Computed values

HSE06 predicts that a Si dangling bond (backed by three Si, a centre of the Pb family) near the interface of Si2N2O/Si(001) (0.8 Å into the Si from interface 1, total charge 0, reaction: Si• + H2O → Si-OH + H) (remark: one path at one site in one model; the bonds that change differ from those named; the released atom ends up bonded, not free; not checked against measurements) has a saddle-point energy relative to the neutral dangling bond and H2O at infinite separation of 1.23 eV.
HISS predicts that N_2O≡Si dangling bond near the Si(001)/Si4O5N2 interface (1.9 Å into the amorphous Si4O5N2 from interface 1, total charge 0, reaction: Si• + H2O → Si-OH + H) (remark: one path at one site in one model; an end point may not be fully relaxed; more than one step, with one saddle converged; not checked against measurements) has a saddle-point energy relative to the neutral dangling bond and H2O at infinite separation of 0.47 eV.
HISS gives a Si dangling bond with three Si back-bonds near the SiO2/Si0.75Ge0.25(001) interface, the Si0.75Ge0.25 strained to Si (0.8 Å into the Si0.75Ge0.25 from interface 2, total charge 0, reaction: Si• + H2O → Si-OH + H) (remark: one path at one site in one model; the bonds that change differ from those named; the released atom ends up bonded, not free; not checked against measurements) a saddle-point energy relative to the neutral dangling bond and H2O at infinite separation of 1.17 eV and an energy of the final state with respect to the neutral dangling bond plus free H2O of 0.08 eV.
RPBE gives a Si dangling bond (backed by three Si, a centre of the Pb family) near the interface of SiO2/Si(110) (0.7 Å into the Si from interface 2, total charge 0, reaction: Si• + H2O → Si-OH + H) (remark: one path at one site in one model; the bonds that change differ from those named; the released atom ends up bonded, not free; not checked against measurements) a saddle-point energy relative to the neutral dangling bond and H2O at infinite separation of 1.72 eV.